Simulation summary

According to GGA-PBEsol, Cu diffusing along the (10-12)[1-210] STGB of hcp Ru (remark: the same calculation in r2SCAN missed its lab check) has a segregation energy from the energetically most favorable site in bulk ruthenium (negative if exothermic) of -0.60 eV.